First-principles data

A neutral O vacancy defect (6-fold site) in Cu$_2$SrO$_3$ (space group Cmmm) (36-atom supercell) was studied in r2SCAN, where its DOS within ~0.4 eV of E$_F$ equals 0.321 states/eV per atom.

Ti$_4$ZrN$_5$ (space group Immm) was studied in optB88-vdW (remark: doubtful: it includes the strain energy of another functional's geometry), where its ΔE$_f$ equals -1.91 eV/atom.

Within PBE, a (100) slab of Al$_6$Co$_2$RhRu$_3$ (space group P2/m) (film 6.2 angstroms in thickness) (remark: doubtful: it includes the strain energy of another functional's geometry) is found to have a surface energy per unit area of 2.40 J m-2.

As measured, Si0.5Ge0.5 (alloy, amorphous) has an optical gap of 1.43 eV (film, hydrogenated a-Si,Ge:H, about 50 at.% Ge, magnetron sputtered, Tauc plot). Within HSE06@PBE, SiGe (space group R3m) is found to have a calculated VBM–CBM gap of 0.97 eV.